Sn on Ga's site with added H near the interface of amorphous Al2O3 on β-Ga2O3(-201), 0.5 Å into the β-Ga2O3 from interface 1; TASK (remark: one site in one model; shallow levels aren't counted; includes a wider rearrangement of the stack); lowest-formation-energy charge state, E$_F$ at VBM of β-Ga$_2$O$_3$: 2 e; stable charge with the Fermi level at the CBM of β-Ga$_2$O$_3$: 0.00 e